First-principles data

crystal & case & functional & remark & result \\
\hline
the aqueous cleavage of the Si-O bond of Si(OH)3-OGa(OH)2(H2O) (a cluster model of a silicate of Ga) by HF with H3O⁺ & 3 further explicit waters, etchant at 1 mol/L, its parts already together, an alternative to the lowest path found, associative path & LC-ωPBE-D3(BJ)/SMD//B3LYP-D4 & this method missed its lab check; the metal has fewer neighbors than in many solids, so may react far more easily than its film; the metal may hold too few waters; forms with a further bridge, which can be much lower, were left out & Gibbs energy barrier at 25 °C (largest rise from the reactants or any minimum reached first) 54.5 kJ/mol \\
reaction Al(CH3CH(CH2)CH3)3* + ScCp2Cl* → Al(CH3CH(CH2)CH3)3Cl* + ScCp2* on Al/Sc-terminated Al3Sc(111) & - & rev-vdW-DF2 & this method puts whole depositions too far uphill & reaction energy (each species adsorbed separately) 0.41 eV \\
tetragonal Hf$_{0.5}$Zr$_{0.5}$O$_2$ (P42/nmc) with cation sites 6.25% occupied by Ge and O sites 3.12% vacant, uncompensated & fully relaxed Hf$_{15}$Zr$_{15}$Ge$_2$O$_{62}$ supercell, one special quasi-random structure & r2SCAN & not checked against measurements; the tetragonal cell has distorted in this method & shortest edge of the pseudocubic cell 5.081 Å; middle edge of the pseudocubic cell 5.095 Å; longest edge of the pseudocubic cell 5.221 Å \\
w-CoO(0001) with a bridging OH density of 5.7 × 10¹⁴ cm⁻² (Co native oxide model) & reaction Ru(tmm)(CO)3 → C7H5O3Ru* + H* (by C-H scission, and then H2O leaves to the gas; Ru(tmm)(CO)3 = tricarbonyl(trimethylenemethane)ruthenium) at a full inhibitor layer of acetylacetone (enol) (bound by Hacac + OH* → C5H7O2* + H2O; 2.8 per nm²), less one molecule per cell,, slab cell with a surface area of 1.40 nm² & optB88-vdW//r2SCAN+rVV10 & not checked against measurements; other bonds change too; this method nearly closes the oxide's gap & reaction energy (from the separated reactants to the adsorbed products) -0.23 eV; reaction energy (from the separated reactants to the separated products) 0.51 eV \\
gas-phase dissociation AlH(OtBu) → Al(OtBu) + H & - & PBE0-D3(BJ)//ωB97X-D3(BJ) & not checked against measurements & bond dissociation energy at 0 K 1.47 eV \\
gaseous SiClI & name: chloroiodosilylene & binary-encounter-Bethe (BEB) theory on Hartree-Fock orbitals with an ωB97M-V threshold & not checked against measurements & electron-impact ionization rate coefficient (Maxwellian electrons, kT = 2 eV) 5.3e-16 m³/s; electron-impact ionization rate coefficient (Maxwellian electrons, kT = 3 eV) 3.9e-15 m³/s; electron-impact ionization rate coefficient (Maxwellian electrons, kT = 5 eV) 2.2e-14 m³/s; electron-impact ionization rate coefficient (Maxwellian electrons, kT = 10 eV) 1e-13 m³/s \\
gas-phase reaction CH3CH2OH + cyclo[CH2SiH2CH2SiH2] → CH3CH2OSiH2CH2SiH2CH3 & second reactant: a molecular model of a carbosilane ring of two Si; surface modeled: a low-k organosilicate & transition-state theory with Eckart tunneling on CCSD(T)//ωB97X-D3(BJ) & not checked against measurements & log10 of the rate constant in cm³ molecule⁻¹ s⁻¹ (100 °C, high-pressure limit) -30.1; log10 of the rate constant in cm³ molecule⁻¹ s⁻¹ (200 °C, high-pressure limit) -26.8; log10 of the rate constant in cm³ molecule⁻¹ s⁻¹ (300 °C, high-pressure limit) -24.6; log10 of the rate constant in cm³ molecule⁻¹ s⁻¹ (400 °C, high-pressure limit) -23.1 \\
substitutional P on Al sites at the θ-CuAl$_2$ (101)[010] symmetric tilt boundary & solute coverage 1.08 atoms/nm² & r2SCAN & a lower structure of the clean boundary exists & shortest P-Cu distance 2.34 Å; shortest P-Al distance 2.43 Å; expansion normal to the boundary, relative to the clean one 0.02 Å \\